First-principles data

formula, space group, case, functional, remark, result
the reaction CHOH* → COH* + H* on Si-terminated ZrSi2(021) (axes c < a < b), -, -, r2SCAN+rVV10//rev-vdW-DF2, the same calculation in rev-vdW-DF2 missed its lab check, energy barrier for the surface reaction from the adsorbed initial state 1.09 eV
"NH2 adsorbed on hydroxylated α-Al2O3(0001), with 5.1 terminal OH and 5.1 bridging OH per nm²", -, "coverage 0.73 per nm², intact", ωB97M-V//r2SCAN+rVV10, "not checked against measurements; at best metastable, as a reacted form is lower in r2SCAN+rVV10; a bond of the surface opens", "energy of adsorption, negative when adsorption is favorable -0.93 eV"
bare Mo(110), -, "band of the C-H stretch of CH bonded to two C and Mo (one mode per cell) at the reacting site before the step C5H5* + H* → CpH (earlier: CpH dissociates at a bond to H), 1.1 nm² cell", rev-vdW-DF2, -, mean bond length ⟨r⟩ of the stretching bonds 1.090 Å
rhombohedral perovskite lanthanum aluminate, -, "substitutional iron on the aluminum site, net spin 3 μB at charge +2 and 2 μB at charge +1", DD-r2SCAN, the spin is unsure; a lower electronic state was found; such values missed their lab check, emission bandwidth at 0 K for electron capture by a center of charge +2 0.49 eV
wurtzite GaN, P63mc, "Sn on Ga's site next to interstitial F, in its lowest form at each charge", hybrid DFT (HSE06), not checked against measurements, "defect level E(+1/0) − Ev, hydrostatic strain with ΔV/V₀ = -1.5% 0.140 eV; defect level E(+1/0) − Ev, hydrostatic strain with ΔV/V₀ = +1.5% 0.260 eV; CTL (+1/0) referenced to the valence band edge, -2% in-plane biaxial strain on (001) 0.225 eV; CTL (+1/0) referenced to the valence band edge, +2% in-plane biaxial strain on (001) 0.051 eV; ε(+1/0) − E_VBM for the lowest-energy orientation under [100] uniaxial stress at -1% strain 0.167 eV; ε(+1/0) − E_VBM for the lowest-energy orientation under [100] uniaxial stress at +1% strain 0.173 eV"
homogeneous gas reaction Nb(CH3)3Cl2 + OH → Nb(CH2)(CH3)2Cl2 + H2O (abstraction route), -, -, transition-state theory with Eckart tunneling on r2SCAN-D4//ωB97X-D3(BJ), not checked against measurements, log10(k∞/cm³ molecule⁻¹ s⁻¹) at 100 °C -9.4; log10(k∞/cm³ molecule⁻¹ s⁻¹) at 200 °C -9.6; log10(k∞/cm³ molecule⁻¹ s⁻¹) at 300 °C -9.9; log10(k∞/cm³ molecule⁻¹ s⁻¹) at 400 °C -10.2
cubic yttrium oxide, -, "oxygen self-interstitial adjacent to substitutional aluminum on the yttrium site, charge +1, spin 1/2, on the Y site with 6 O at a mean 2.28 Å, about C1 symmetry, nucleus: O with 1 Al at 1.94 Å and 3 Y at 2.33 to 2.51 Å, 3.04 Å from the atom with the most spin", r2SCAN on HSE06 geometries, this charge is never the stable one; in a test radical the isotropic part was over 25% off the all-electron value, Fermi contact hyperfine coupling a_iso of ¹⁷O -3.25 MHz; A_dip(¹⁷O) (A∥ = A_iso + 2A_dip) -4.02 MHz
wurtzite AlN, P63mc, "interstitial N, net spin 1 μB at charge +2 and 2 μB at charge +1", hybrid DFT (HSE06), such values missed their lab check, emission bandwidth at 0 K for electron capture by a center of charge +2 0.62 eV
amorphous indium gallium zinc oxide with an atomic ratio of In:Ga:Zn = 1:3:6, -, "Ga atom (bonded to 4 O; 2.89 Å from the defect) at interstitial H (charge -1; as H on metal; nearest metals Zn at 1.6 Å, Zn at 1.7 Å, Zn at 2.8 Å, Zn at 2.8 Å and Ga at 2.9 Å)", DFT (r2SCAN), such values missed their lab check; a learned potential made the glass; usually not the lowest form at this charge; includes a lasting rearrangement of the glass, nuclear quadrupole coupling constant C_Q of ⁷¹Ga -11.4 MHz; electric-field-gradient (EFG) asymmetry η 0.61
amorphous InZnO_x (In/Zn = 1/1), -, "In atom (bonded to 4 O; 2.97 Å from the defect) at an O vacancy holding one H (charge +1; as H on metal; the missing O was bonded to 2 In and 2 Zn; nearest metals Zn at 1.9 Å, In at 2.1 Å, Zn at 2.6 Å, In at 3.0 Å and In at 3.6 Å)", LAK on r2SCAN geometries, "such values missed their lab check, which had only other elements; a learned potential made the glass", ¹¹⁵In NMR quadrupolar coupling parameter C_Q -337 MHz
O vacancy with added H near the Al2O3/4H-SiC(0001) interface, -, "0.8 Å into the amorphous Al2O3 from interface 1, the Si face, (0001), of 4H-SiC against Al2O3", TASK, one site in one model; a metastable level in HSE06; includes a wider rearrangement of the stack; the same calculation in HSE06 missed its lab check, "trap energy ET − EV for the 0/-1 transition, with EV of 4H-SiC 2.54 eV"
titanium nitride (TiN), Fm-3m, "cleavage through a sheet of Mn on Ti sites in the (100) plane, 2.79 Mn per nm² or 1 per 4 primitive cells of the plane, neutral cell, cut between atomic planes 2.12 Å apart, with Ti and N outermost on both sides", PBEsol on rescaled r2SCAN geometries, not checked against measurements, "change in unrelaxed cleavage energy per Mn atom with respect to the pristine crystal -0.60 eV; critical stress σc for rigid cleavage, estimated at the r²SCAN peak-stress opening 30.7 GPa; peak traction change Δσ_max/σ_max,0 relative to the pure crystal (estimated at the r²SCAN peak opening) -8.4 %"
the aqueous oxidation of the Si-Ge bond of Si(OH)2F-GeH3 (a cluster model of SiGe) by HO2⁻, -, "3 further explicit waters, etchant at 1 mol/L, multistep oxidation", ωB97M-V/SMD//B3LYP-D4, this method missed its lab check; the change with temperature is unreliable; the vibrations don't confirm a saddle; ωB97M-V's barriers for Ge and SiGe are far above those from measured etch rates, largest free energy barrier at 80 °C measured from the reactants or any preceding minimum 34.0 kJ/mol; log10 of the pseudo-first-order Eyring rate constant per bond in s⁻¹ at 80 °C and 1 mol/L etchant 7.8
O interstitial near the amorphous Al2O3/amorphous In3GaZn2O8 interface, -, "7.3 Å into the amorphous In3GaZn2O8 from interface 2, bonded to 1 In + 1 O + 1 Zn at charge +2, bonded to 2 In + 2 Zn at charge -2", TASK, one site in one model; a metastable level in HSE06; the glass itself may hold the carrier; the same calculation in HSE06 missed its lab check, "Et − Ev (+1/0), a-In3GaZn2O8 0.03 eV; Et − Ev (0/-1), a-In3GaZn2O8 0.74 eV; Et − Ev (-1/-2), a-In3GaZn2O8 0.55 eV"
N on O's site near the interface of SiO2 on Si(001), -, "1.3 Å into the amorphous SiO2 from interface 2, at a site bonded to 2 Si", TASK, one site in one model; shallow levels aren't counted; includes a wider rearrangement of the stack, stable charge state throughout the Si band gap -1 e
tungsten (W), Im-3m, "randomly placed S atoms on W sites, 6.0 per 100 lattice sites, atoms at rest, averaged over directions", r2SCAN + Kubo-Greenwood on PBEsol geometries, "spin-orbit coupling, which is left out, would probably raise it; not fully relaxed", ρ0 75.2 micro-ohm cm; ρ_res/c (c = defect concentration) 13 μΩ cm per % of sites
"Hf-doped GaN (P63mc, 2.78% of Ga sites substituted, 1.2×10²¹ cm⁻³)", -, "periodic array of neutral dopants, at the undoped r2SCAN lattice, no spin-orbit coupling", DFT (r2SCAN), not checked against measurements, doping-induced valence band edge shift (aligned at the host cores) -0.073 eV; remaining spectral weight at the top of the valence band 92 %; atom-projected weight of Hf at the valence band edge EV 0.4 %; ΔEC on doping (host-core aligned) -0.019 eV; unfolded spectral weight of the conduction band minimum 99 %; Hf share of the CB edge 0.7 %
"Sc- and W-codoped o-Hf0.5Zr0.5O2 (Pca2₁), Sc at 12.5% and W at 6.25% of the cation sublattice", -, "stress-free, one quasi-random Hf13Zr13Sc4W2O64 cell", DFT (r2SCAN), not checked against measurements, "arithmetic mean of the Voigt and Reuss bulk moduli 181 GPa; Hill average of the shear modulus, μH 100 GPa"
iodine-doped 2H-MoS2 (P63/mmc) at a doping level of 7.7×10²⁰ atoms/cm³ (2.08% S-site substitution), -, "bulk layered crystal, periodic array of neutral dopants, at the undoped r2SCAN+rVV10 lattice, no spin-orbit coupling", LAK on r2SCAN+rVV10 geometries, not checked against measurements; its carriers are neither clearly free nor bound, I share of the CB edge 2.1 %; Ec(minority spin) − Ec(majority spin) 0.055 eV
amorphous In-Ga-Zn oxide (In:Ga:Zn = 3:2:1), -, "Ga atom (neighbours O at 1.82, 1.83, 1.84 and 1.93 Å; nearest metal In at 3.10 Å; 2.08 Å from the defect) at an O vacancy (charge +2; the missing O was bonded to 1 In, 1 Ga and 1 Zn; nearest metals Ga at 2.1 Å, Zn at 2.1 Å, In at 2.2 Å, Ga at 3.1 Å and Ga at 3.3 Å)", LAK ΔSCF on r2SCAN geometries, "not checked against measurements; a learned potential made the glass; without the cell's charged background, about 0.2 eV higher per unit of positive charge", ΔBE(Ga 2p) relative to the Ga mean in the defect-free film 0.53 eV
"HfO2(001) (monoclinic, hydroxylated, bridging OH at 7.6 nm⁻²)", -, "surface Hf atom (bonded to 6 O, and to F of the adsorbate; 1.0 Å below the adsorbate-free surface's top heavy atom; Hf-O 2.06 to 2.27 Å, Hf-adsorbate F 1.99 Å; one of 2 alike) beside reacted NF3 (split into NO (with O from the slab, on O) and 3 × F (on Hf)), coverage 0.95 per nm²", PBEsol ΔSCF on r2SCAN+rVV10 geometries, "its lab check passed, but had no case like this; other products may be lower; less sure for a transition metal in a compound", Hf 4f7/2 CLS relative to the substrate component 0.47 eV
formation of Ta(CH3)(NH)Cl2* and CH4* from Ta(CH3)2(NH)Cl2* and H* on the nitrogen-terminated (10-11) facet of ε-TaN, -, -, harmonic transition-state theory on r2SCAN+rVV10//rev-vdW-DF2, "the same calculation in rev-vdW-DF2 missed its lab check on barriers; a lower path, on which other bonds change too, may exist; the barrier may be far too high, as the path may not begin at the reactant's lowest pose", "log₁₀(k1/s⁻¹), forward step, per site with θ = 1 for each adsorbed reactant, T = 200 °C -9.9; log₁₀(k1/s⁻¹), forward step, per site with θ = 1 for each adsorbed reactant, T = 300 °C -5.8; log₁₀(k1/s⁻¹), forward step, per site with θ = 1 for each adsorbed reactant, T = 400 °C -3.0"
amorphous phase of InGaZnO4 (270 K/ps quench), -, "Zn atom (with a share of the trapped electrons; neighbours O at 1.90, 1.96 and 2.00 Å; nearest metal Ga at 2.53 Å; 1.83 Å from the defect) at an O vacancy with one H 2.1 Å away (charge -1; as H on metal; the missing O was bonded to 1 Ga and 3 Zn; the metals nearest to the vacant site are Ga at 1.7 Å, Zn at 1.8 Å, Zn at 2.0 Å, Zn at 2.6 Å and Zn at 2.7 Å)", r2SCAN ΔSCF, "not checked against measurements; a learned potential made the glass; it may ionize in a larger cell; metals trap two of the electrons, and in HSE06 such forms are almost never as stable as charge +1; includes a lasting rearrangement of the glass; without the cell's charged background, about 0.2 eV higher per unit of positive charge", ΔBE(Zn 2p) relative to the Zn mean in the defect-free film -1.06 eV
ferroelectric o-phase (Pca21) Hf0.5Zr0.5O2 (111) layer between two grounded Ru (0001) contacts, -, "6 cation planes thick, ordered alloy, hcp Ru strained to fit the film, abrupt single-domain model, polarization counted from cubic fluorite, with Mo in place of all the outermost cations and 1 O added for each outermost cation at its top interface, at the bottom electrode", LDA on r2SCAN+rVV10 geometries, "the same calculation in r2SCAN+rVV10 missed its lab check; rough, as the potential in the film isn't linear; includes any change in the interface's bonding", electron barrier with polarization pointing away from the electrode minus that with it pointing toward the electrode -0.10 eV
"V_O near the SiO2/4H-SiC interface, polar (0001) and (000-1) faces", -, "5.2 Å into the amorphous SiO2 from interface 1, the Si face, (0001), of 4H-SiC against SiO2, total charge 0, reaction: Si-Si + a free H atom → Si• + H-Si, or a bridge of H", LC-ωPBE, one path at one site in one model; not checked against measurements, EIS relative to neutral site + free H atom 0.08 eV; final-state total energy relative to the neutral site and atomic H in vacuum -2.03 eV
"Si(100)-(2×1), with one H on each dimer atom", -, "etch step (*Si)2(*SiH)Si• + COF2(g) → (*Si)2(*SiH)SiF + COF(g) (the dangling bond taking F from COF2), 1.18 nm² cell", r2SCAN+rVV10, -, Si-F distance at the transition state (a bond that the reaction forms) 2.11 Å; fluorine–carbon separation in the transition state for the bond that breaks 1.51 Å; transition-state imaginary frequency ν‡ (lower limit) 646 1/cm
gaseous Sn(OtBu)2, -, name: bis(tert-butoxo)tin, G0W0@ωB97X-D3(BJ)//ωB97X-D3(BJ), -, "EB of occupied level 1 (numbered from the HOMO, degenerate levels grouped) 9.1 eV"
perovskite cell of 8 BaTiO3 units with co-substitution of 1 Ba by La and 1 Ti by Al, -, "one quasi-random cell, stress-free, space group R3m, pseudocubic axes a ≤ b ≤ c", PBEsol on r2SCAN+rVV10 geometries, this method missed its lab check, optical dielectric constant along the a axis 6.02; optical dielectric constant along the b axis 6.02; clamped-ion dielectric constant in the c direction 6.02
gas-phase reaction MoH3Cl2 + H2 → MoH4Cl + HCl, -, -, collision-limit rate theory on PBE0-D3(BJ)//ωB97X-D3(BJ), "the same calculation in ωB97M-V missed its lab check on rates; no saddle was found, and the real rate may be far lower", base-10 logarithm of an upper limit to the limiting high-pressure rate constant k∞ in cm³ molecule⁻¹ s⁻¹ at 100 °C -27.9; base-10 logarithm of an upper limit to the limiting high-pressure rate constant k∞ in cm³ molecule⁻¹ s⁻¹ at 200 °C -23.7; base-10 logarithm of an upper limit to the limiting high-pressure rate constant k∞ in cm³ molecule⁻¹ s⁻¹ at 300 °C -20.9; base-10 logarithm of an upper limit to the limiting high-pressure rate constant k∞ in cm³ molecule⁻¹ s⁻¹ at 400 °C -19.0
ordered Ga0.875Al0.125As, F-43m, "substitutional phosphorus on the arsenic site, an ordered alloy, on the 16e site with 1 Al + 3 Ga neighbours at a mean 2.45 Å", r2SCAN with HSE06 band edges, -, single stable charge state of the dopant 0.00 e
cubic gallium arsenide, -, "substitutional yttrium on the gallium site, in its lowest form at each charge", DFT (r2SCAN), -, "defect relaxation volume for q = 0 21.1 Å³; biaxial strain coefficient of the formation energy, (001) plane, tensile strain positive, charge state q = 0 -109 meV/%; formation energy change per unit tensile strain under [110] uniaxial stress, defect charge 0 -54 meV/%"
bare Ir(111), -, "Cl atom (in Cl3Mo; bonded to Mo, and to Ir of the surface; one of 2 alike) of the adsorbed product of the step MoCl4* → MoCl3* + Cl* (earlier: MoCl5 dissociates at its bond to Cl), coverage 0.98 per nm²", r2SCAN+rVV10, the product may have lower forms, chlorine–molybdenum bond length 2.43 Å; interatomic distance of the Cl-Ir bond (adsorbate to substrate) 2.37 Å; height relative to the topmost heavy atom of the surface before adsorption 2.4 Å